Computed values

| crystal | symmetry | case | theory | electron affinity [eV] |
|---|---|---|---|---|
| AuAsTe | Pca21 | sheet, 2 layers | rVV10 | 4.47 |